compound & space group & theory & remark & result \\
\hline
SnSi4O9 & C2 & r2SCAN meta-GGA & doubtful & hole effective mass (harmonic mean over directions) 2.974 mₑ \\
Mg3Cd2HgS6 & P3m1, #156 & PET-OMat-S (machine-learned potential) & - & ΔEf -0.94 eV/atom \\